{"compound": "Ir1 Np1 Sn1(10-10) surface", "space_group": "P-62m, no. 189", "system": "19.0 Å thick film", "method": "optPBE-vdW", "remark": "doubtful: it includes the strain energy of another functional's geometry", "surface energy σ [J m⁻²]": 1.36}
{"compound": "MgCdZnS3", "space_group": "P63mc", "system": "(10-10) surface, 3.4 Å film", "method": "PET-OMAD-S (machine-learned potential)", "surface energy σ [J m⁻²]": 0.56}
{"compound": "Bi1 Ga2 In6(100) surface", "space_group": "C2/m, no. 12", "system": "9.6 Å thick film", "method": "vdW-DF3-opt1", "remark": "doubtful: it includes the strain energy of another functional's geometry", "surface energy σ [J m⁻²]": 0.51}
{"compound": "LaAu2GaSn", "space_group": "P4/nmm", "system": "(100) surface, 9.1 Å film", "method": "optB88-vdW", "remark": "doubtful: it includes the strain energy of another functional's geometry", "surface energy σ [J m⁻²]": 1.07}
{"compound": "La1 N1 Ru2 Si2(100) surface", "space_group": "I4/mmm, no. 139", "system": "6.1 Å thick film", "method": "r²SCAN", "surface energy σ [J m⁻²]": 2.07}
{"compound": "LaAuCuGa2", "space_group": "P4/nmm", "system": "(110) surface, 4.3 Å film", "method": "SevenNet-l3i5 (machine-learned potential)", "surface energy σ [J m⁻²]": 0.84}
{"compound": "Cd3 Te5 Zn2(010) surface", "space_group": "Cm, no. 8", "system": "8.9 Å thick film", "method": "r2SCAN+rVV10", "remark": "doubtful: it includes the strain energy of another functional's geometry", "surface energy σ [J m⁻²]": 0.37}
{"compound": "Mo5 Pt4(110) surface", "space_group": "I4/mmm, no. 139", "system": "5.9 Å thick film", "method": "HISS", "remark": "doubtful: it includes the strain energy of another functional's geometry", "surface energy σ [J m⁻²]": 2.26}